Simulation summary

We ran DFT-HSE06 on MgCrF5 in C2/c (spins parallel) and found that its magnetization M is 0.43 μB per atom.
When InN8ScY6 in P2/m, No. 10 is calculated with GW (G₀W₀@HSE06), the calculated direct gap E_g,dir is 1.461 eV and the median optical transition energy is 6.148 eV.